Simulation summary

Formula & Symmetry & Case & Theory & Remark & Result \\
\hline
breaking of the Si-O bond in SiF3-OAl(OH)3⁻ by H3PO4 in aqueous solution, with the anion as a cluster model of a silicate of Al & - & 3 further explicit waters, etchant at 1 mol/L, associative path & LC-ωPBE-D3(BJ)/SMD//B3LYP-D4 & this method missed its lab check; in ωB97M-V/SMD it lies below a neighboring minimum, so is no barrier from that side; includes the metal's uptake of water; the metal may hold too few waters; forms with a further bridge, which can be much lower, were left out & G_rel of the 2nd TS (H transfer, 25 °C, reference: reactants at infinite separation) 3.3 kJ mol⁻¹ \\
TaN(001)/a-HfO2/TaN(001) (+4.8 O/nm²) & - & O atom (bonded to 1 Ta at 1.99 Å and 2 Hf at 2.11 to 2.34 Å; 2.6 Å from the defect's centre; 1.9 Å into the amorphous HfO2 from the electrode's outer plane) at O on N's site (0.9 Å outside the electrode's outer plane) in a stack & PBEsol ΔSCF on r2SCAN geometries & atoms' shifts narrowly missed their lab check; one small model of the interface; the stack has a lower, rebuilt form; the oxide's binding energies are probably too high & O 1s XPS peak position in binding energy (EF = 0, calibrated to one measured peak) 530.30 eV \\
reaction AlH3(N(CH3)3)* → AlH3* + N(CH3)3* on Al-terminated γ-TiAl(110) precovered with 6.6 I per nm² & - & 1.37 nm² cell & rev-vdW-DF2 & this method missed its lab check on clean surfaces' barriers; the layer rearranges into a higher form than its reference, and a lower one may exist; it may split as it lands; the surface itself rearranges; may include a further rebuilding of the surface; no saddle, and the path may rise further & barrier along the proposed path, relative to the adsorbed reactant 1.08 eV \\
amorphous Ga-Zn mixed oxide with a molar Ga-to-Zn ratio of 1:2 & - & Ga atom (bonded to 4 O at 1.82 to 1.86 Å) (the higher in coupling of 2 such), defect-free, quenched sample 3 & r2SCAN with semicore states & such values missed their lab check; a learned potential made the glass & quadrupole interaction constant C_Q of the ⁷¹Ga nucleus 12.0 MHz \\
gas-phase protolysis Pt(acac)2 + H2O2 → Pt(acac)(OOH) + Hacac & - & Hacac: acetylacetone (enol), acac: acetylacetonate & transition-state theory with Eckart tunneling on ωB97M-V//ωB97X-D3(BJ) & this method missed its lab check on rates; in ωB97M-V at 300 °C it's limited by the products' separation, so only an upper bound; part of the path wasn't followed, so the barrier may be higher; a far lower saddle may exist; a second search found a slower path, over a saddle & log10 P_rxn (per collision, T = 100 °C, high-pressure limit) -15.9; log10 P_rxn (per collision, T = 200 °C, high-pressure limit) -12.0; log10 P_rxn (per collision, T = 300 °C, high-pressure limit) -9.6; log10 P_rxn (per collision, T = 400 °C, high-pressure limit) -8.1 \\
Ge(GeH3)(OH)2-GeH3 + HF reaction in water (Ge-Ge cleavage, Ge cluster model) & - & 6 further explicit waters, etchant at 1 mol/L, associative path & PBE0-D3(BJ)/SMD//B3LYP-D4 & this method missed its lab check; in ωB97M-V/SMD it lies below a neighboring minimum, so is no barrier from that side & G(TS3, H transfer) − G(isolated reactants) at 25 °C 113.7 kJ mol⁻¹ \\
gaseous CO(OH)2 & - & name: carbonic acid & G0W0@ωB97X-D3(BJ)//ωB97X-D3(BJ) & - & EB of occupied level 1 (numbered from the HOMO, degenerate levels grouped) 11.8 eV; EB of occupied level 2 (numbered from the HOMO, degenerate levels grouped) 12.5 eV; EB of occupied level 3 (numbered from the HOMO, degenerate levels grouped) 13.5 eV; EB of occupied level 4 (numbered from the HOMO, degenerate levels grouped) 15.1 eV; EB of occupied level 5 (numbered from the HOMO, degenerate levels grouped) 16.7 eV; EB of occupied level 6 (numbered from the HOMO, degenerate levels grouped) 17.2 eV \\
monoclinic HfO2 & P21/c & Si–Sr defect pair (Si_Hf–Sr_Hf), charge -2 & r2SCAN & - & Bader atomic charge at a single O site (distance to defect centre: 3.6 Å) -1.34 e; Bader atomic charge at a single O site (distance to defect centre: 3.7 Å) -1.33 e; Bader atomic charge at a single O site (distance to defect centre: 3.8 Å) -1.29 e; Bader atomic charge at a single Hf site (distance to defect centre: 3.8 Å) 2.61 e; Bader atomic charge at a single O site (distance to defect centre: 3.9 Å) -1.35 e; Bader atomic charge at a single O site (distance to defect centre: 4.1 Å) -1.31 e \\
InGaZnO4 quenched into the amorphous state at 3 K ps⁻¹ & - & O atom (bonded to 1 In, 1 Ga and 1 Zn; 2.75 Å from the defect) at an O vacancy holding one H (charge -1; as H on metal; the missing O was bonded to 1 In, 1 Ga and 1 Zn; nearest metals Ga at 1.6 Å, In at 1.9 Å, Zn at 1.9 Å, Ga at 3.2 Å and In at 3.5 Å) & r2SCAN & not checked against measurements; a learned potential made the glass; metals trap two of the electrons, and in HSE06 such forms are almost never as stable as charge +1; includes a lasting rearrangement of the glass; without the cell's charged background, about 0.2 eV higher per unit of positive charge; with the core hole its sign may differ & O 1s binding energy shift without final-state effects, relative to the O average in the defect-free film 0.30 eV; initial-state oxygen 1s core-electron binding energy minus that of the same atom without the defect -0.22 eV \\
lone Ge ad-atom on Al(111) & - & - & r2SCAN+rVV10 & - & shortest distance to an Al atom at the transition state of the lowest-barrier hop 2.47 Å; hTS of the easiest hop (zero at the clean surface's outermost atom) 1.74 Å; magnitude of the adatom's Hirshfeld magnetic moment (spin only) at the easiest hop's transition state 0.00 Bohr magnetons \\
otherwise unpassivated GaN(10-10) surface & - & reaction CH3* + H* → CH4(g) (recombinative desorption) at two bonded surface atoms (In-CH3 and N-H), 1.32 nm² cell & transition-state theory on HSE06-D3(BJ)//r2SCAN+rVV10 & r2SCAN+rVV10 missed its lab check on barriers & log10(k/s⁻¹) at 700 °C -0.5; log10(k/s⁻¹) at 900 °C 1.8; log10(k/s⁻¹) at 1100 °C 3.4 \\
amorphous In-Zn mixed oxide with a molar In-to-Zn ratio of 1:5 & - & O atom (of a hydroxyl; neighbours Zn at 2.03 Å (which has 4 O), Zn at 2.13 Å (5 O), In at 2.19 Å (5 O); H at 1.011 Å; 1.01 Å from the defect) at interstitial H (charge -1; as a hydroxyl; nearest metals Zn at 2.5 Å, Zn at 2.6 Å, Zn at 2.6 Å, Zn at 2.7 Å and In at 2.7 Å) & r2SCAN & such values missed their lab check; a learned potential made the glass; it may ionize in a larger cell; metals trap two of the electrons, and in HSE06 such forms are almost never as stable as charge +1; includes a lasting rearrangement of the glass & ¹⁷O C_Q -3.80 MHz; η (EFG) 0.72 \\
fluorinated wurtzite ZnO(10-10), with 11.9 F per nm² & - & Br atom (bonded to 2 Zn of the surface; accepting an H bond from O) of reacted HBr (split into Br (on Zn) and H (on O)), coverage 0.75 per nm² & HSE06 ΔSCF on r2SCAN+rVV10 geometries & not checked against measurements; the surface is metastable, as it has a lower form; other products may be lower & EB(Br 3d5/2) − EB(Br 3d5/2, Br bonded to H in HBr gas) -1.85 eV \\
amorphous Ga-Zn oxide (Ga:Zn = 1:1) & - & O atom (neighbours Ga at 1.83 Å (which has 4 O), Ga at 1.93 Å (4 O), Ga at 1.97 Å (4 O); 2.11 Å from the defect) at an O vacancy (charge +2; the missing O was bonded to 2 Ga and 1 Zn; nearest metals Ga at 1.8 Å, Zn at 2.5 Å, Ga at 2.6 Å, Ga at 2.7 Å and Ga at 3.4 Å), 1 eV broadening, energy scale calibrated to ZnO's measured peak & r2SCAN with half a core hole & such values missed their lab check; a learned potential made the glass; includes a lasting rearrangement of the glass & O K-edge absorption onset at a cross section of 0.25 Mb 532.93 eV; centre of gravity of the oxygen K-edge X-ray absorption spectrum over 528–548 eV 539.08 eV; O K-edge XANES peak energy (peak 1 of 2) 535.2 eV; O K-edge XAS peak position (peak 2 of 2) 537.5 eV \\
p(2×1)-O/W(110) (0.5 ML, threefold hollow) & - & C atom (in C2H6In; bonded to 3 H and In; one of 2 alike) of the adsorbed product of the step InMe3 → InMe2* + Me*, coverage 0.88 per nm² & r2SCAN ΔSCF on r2SCAN+rVV10 geometries & not checked against measurements; the product may have lower forms & EB(C 1s) + Φ(adsorbate-free surface) − EB(C 1s, C bonded to 3 H and In in gas-phase InMe3) -1.11 eV; initial-state part of the C 1s shift (relative to C bonded to 3 H and In in gaseous InMe3, after adding the adsorbate-free surface's work function) 1.01 eV; final-state (screening) part of the C 1s shift (relative to C bonded to 3 H and In in gaseous InMe3, after adding the adsorbate-free surface's work function) -2.12 eV \\
alpha-Al2O3 & R-3c & Ca on Al's site next to a vacancy of O, charge +2, spin 1/2, about C1 symmetry, nucleus: O with 3 Al at 1.84 to 1.91 Å and 1 Ca at 2.33 Å, 2.67 Å from the atom with the most spin & HSE06 & - & ¹⁷O isotropic hyperfine coupling constant -3.68 MHz; anisotropic part b of the ¹⁷O hyperfine interaction (A∥ = a_iso + 2b) -4.45 MHz; ¹⁷O quadrupole coupling constant 2.86 MHz; quadrupole asymmetry parameter 0.32; net spin within the atom's Voronoi cell 0.023 electrons; atomic s spin population ρs (PAW sphere) 0.001 electrons \\